DFT results

1. Ga4N3Cl3 [Cm, No. 8]: PBE+D3(BJ) (remark: doubtful) unit-cell parameter a 16.08 angstrom, average interlayer distance d 7.107 angstrom